Computed values

Within DFT-PBEsol, the (100) surface of YCuS$_{2}$ (Pnma) (d$_{slab}$ = 6.6 Å) is found to have a surface energy of 0.6 J/m2. Within DFT-r2SCAN, the (010) surface of Ag$_{2}$HgSnS$_{3}$Te (Cm) (d$_{slab}$ = 4.1 Å) is found to have a surface energy of 0.4 J/m2. Within r2SCAN+D3(BJ), the (10$\bar{1}$0) surface of TiNbSi (P$\bar{6}$2m) (d$_{slab}$ = 17.6 Å) is found to have a surface energy of 3.0 J/m2. Within DFT-r2SCAN, the (010) surface of NaNiO2 (Pmmn) (11.3 Å film) (remark: doubtful: a missing or small moment may come from starting with too little spin, or none) is found to have a surface energy of 0.2 J/m2. Within TM, the (110) surface of PdNiSb (F$\bar{4}$3m) (d$_{slab}$ = 4.1 Å) (remark: doubtful: it includes the strain energy of another functional's geometry) is found to have a surface energy of 1.4 J/m2. Within DFT-PBEsol, the (10$\bar{1}$1) surface of Ta$_{5}$Nb$_{2}$Co$_{6}$ (R$\bar{3}$m) (d$_{slab}$ = 8.4 Å) is found to have a surface energy of 3.2 J/m2. The (100) surface of ordered InAs$_{0.8}$Sb$_{0.2}$ (Imm2) (d$_{slab}$ = 6.6 Å) was studied in DFT-r2SCAN, where its surface energy equals 0.6 J/m2. The (100) surface of YRh$_{3}$P (I4mm) (d$_{slab}$ = 5.9 Å) was studied in DFT-r2SCAN, where its surface energy equals 1.8 J/m2. The (100) surface of Rh$_{2}$Pd (I4/mmm) (d$_{slab}$ = 5.4 Å) was studied in DFT-HSE06 (remark: doubtful: it includes the strain energy of another functional's geometry), where its surface energy equals 2.3 J/m2. The (11$\bar{2}$0) surface of Mo$_{2}$Ru$_{4}$CuAl (R$\bar{3}$m) (d$_{slab}$ = 8.5 Å) was studied in r2SCAN+D3(BJ)+SOC (remark: doubtful: it includes the strain energy of another functional's geometry), where its surface energy equals 3.2 J/m2. Within DFT (LDA), the (100) surface of Cs$_{2}$PtF$_{4}$Cl$_{2}$ (I4/mmm) (d$_{slab}$ = 13.9 Å) (remark: doubtful: it includes the strain energy of another functional's geometry) is found to have a surface energy of 0.2 J/m2. The (11-20) surface of BaRhCu2 (R-3m) (8.5 Å film) was studied in DFT-PBEsol, where its surface energy equals 1.2 J/m2. The (110) surface of RuFeP4 (P2/m) (4.9 Å film) was studied in N12 (remark: doubtful: it includes the strain energy of another functional's geometry), where its surface energy equals 0.8 J/m2. Within vdW-DF-cx, the (100) surface of PdAu$_{2}$Sn$_{6}$ (C2/m) (d$_{slab}$ = 5.0 Å) (remark: doubtful: it includes the strain energy of another functional's geometry) is found to have a surface energy of 0.8 J/m2. Within DFT-r2SCAN, the (10$\bar{1}$0) surface of Ca$_{2}$CdO$_{3}$ (P$\bar{3}$m1) (d$_{slab}$ = 5.9 Å) is found to have a surface energy of 1.6 J/m2. Within DFT-r2SCAN, the (100) surface of InGa$_{4}$P$_{2}$As$_{3}$ (I$\bar{4}$m2) (d$_{slab}$ = 4.0 Å) is found to have a surface energy of 0.6 J/m2. The (010) surface of NbRhNi (Amm2) (d$_{slab}$ = 7.2 Å) was studied in DFT-PBEsol, where its surface energy equals 2.8 J/m2. Within HSE12s, the (111) surface of Sc$_{6}$Si$_{2}$C (Fm$\bar{3}$m) (d$_{slab}$ = 20.0 Å) (remark: doubtful: it includes the strain energy of another functional's geometry) is found to have a surface energy of 1.1 J/m2. The (100) surface of rubidium monouranate (I4/mmm) (d$_{slab}$ = 6.5 Å) was studied in DFT-HSE06, where its surface energy equals 0.5 J/m2. Within DFT-r2SCAN, the (010) surface of Cs$_{2}$BaCd$_{2}$Te$_{4}$ (C2/m) (d$_{slab}$ = 9.4 Å) is found to have a surface energy of 0.4 J/m2. The (001) surface of Sc$_{2}$SiSe (Cmcm) (d$_{slab}$ = 7.4 Å) was studied in DFT-PBEsol, where its surface energy equals 1.3 J/m2. Within DFT-HSE06, the (100) surface of W3Mo (P4/nmm) (4.7 Å film) (remark: doubtful: it includes the strain energy of another functional's geometry) is found to have a surface energy of 4.4 J/m2. The (010) surface of Ti$_{2}$Ni$_{2}$GeSi (Pmc2$_{1}$) (d$_{slab}$ = 7.0 Å) was studied in MACE-MPA-0 (machine-learned potential), where its surface energy equals 2.1 J/m2. Within AM05, the (100) surface of TaRh$_{2}$Ni (I4/mmm) (d$_{slab}$ = 5.8 Å) is found to have a surface energy of 2.9 J/m2.